Simulation summary

* HfTaHgC in R3m, rhombohedral: GGA-PBEsol shear modulus μ 82 GPa, elastic modulus 212 GPa
* AgCr(SeO3)2 in R-3, rhombohedral: r²SCAN shear modulus μ 32 GPa, elastic modulus 85 GPa